Computed values

Crystal, Space group, Case, Method, Remark, ΔHf [eV/atom]
In3GaAs4, P3m1, -, PET-OMat-S+D3(BJ) (machine-learned potential), -, -0.17
Ba2Ca2MnCoN4, Cm, -, DFT (r2SCAN), -, -0.76
VPdAu, I4mm, -, MACE-MPA-0 (machine-learned potential), -, -0.13
Ag2 Sr1 Zn1, R3m, -, DFT (r2SCAN), -, -0.19
MnCo4Ni4, I4/mmm, -, PET-OMat-S (machine-learned potential), -, -0.01
Cs2SrMgBr6, Fm-3m, -, r2SCAN+D3(BJ), doubtful: it includes the strain energy of another functional's geometry, -2.26
Al1 In1 P1 Sb1, R3m, -, PET-OMat-S (machine-learned potential), -, -0.17
Br2 Hf1 I4 Tl2, C2/m, -, SCAN, doubtful: it includes the strain energy of another functional's geometry, -1.17
P2 S4 Sc8 Se1 Te1, C2/m, -, PET-MAD-S 1.6 (machine-learned potential), -, -1.86
As2 In5 P3, C2, -, optB86b-vdW, doubtful: it includes the strain energy of another functional's geometry, -0.19
Mo1 Si8 Ti6 W1, Cmmm, -, TM, doubtful: it includes the strain energy of another functional's geometry, -0.54
Bi1 K4 O12 Ta3, Im3̄m, -, MACE-MPA-0 (machine-learned potential), -, -2.41
Ag1 Cl5 F1 Fr1 Sn1, P1, -, DFT (PBEsol), -, -1.34
As2 Cd1 Na4, R3̄m, -, PET-MAD-S 1.6 (machine-learned potential), -, -0.52
Ga6NP3As2, Pm, -, PET-OMAD-S (machine-learned potential), -, -0.30
Cs2 F6 Pt1, P3̄m1, -, DFT (LDA), -, -2.49
Ag6 Pt5, C2/m, -, hybrid DFT (HSE06), doubtful: it includes the strain energy of another functional's geometry, -0.03
BaPt3As, Cmcm, -, r2SCAN+SOC, doubtful: it includes the strain energy of another functional's geometry, -0.68
Cd4 Hg1 S3 Te3 Zn1, Cm, -, DFT (PBEsol), -, -0.40
Cd4ZnS5, I-4, -, DFT (PBEsol), -, -0.65
Al4 In1 P5, I4̄, -, DFT (PBEsol), -, -0.50
Li2H6PtO6, P-3, "sheet, 1 layer", r2SCAN+D3(BJ), -, -1.20
NbMo3S8, Cm, "sheet, 1 layer", HSE06+D3(BJ), doubtful: it includes the strain energy of another functional's geometry, -0.96
In4Se3S, P1, -, r2SCAN+D3(BJ), -, -0.67
Li6S2Se, I4/mmm, -, PET-OMat-S (machine-learned potential), -, -1.33
Br2 Ca3 O4 Si1, P1̄, -, MACE-MPA-0 (machine-learned potential), -, -2.91
Hg1 Se4 Zn3, P3m1, -, DFT (PBEsol), -, -0.53
Li3Al2GaO6, Cm, -, DFT (r2SCAN), -, -2.46
AgCuO2, P21/c, -, DFT (PBEsol), -, -0.38
WMo2CrC4, Imm2, -, DFT (PBEsol), -, -0.15
Hf2 Mo1 Si2 Ta1, Pmn2₁, -, DFT (PBEsol), -, -0.78
Be3 Se1 Te3 Zn1, Pmm2, -, DFT (r2SCAN), -, -0.56